{"compound": "F dopant on the O site at the 180° (010) domain wall in orthorhombic Pca2_1 Hf0.5Zr0.5O2", "system": "with the tetragonal pattern kept and the polar layers in register, cations ordered in planes that alternate along c, charge +1, defect at (0.25, 0.75, 0.25) of the non-polar parent's cell, 3-fold O site, one defect per 53 Å² of wall, wall moving with oxygen staying in its cation tetrahedron", "method": "LDA on r2SCAN+rVV10 geometries", "remark": "not checked against measurements", "barrier for the same area of wall without the defect [eV]": 0.080}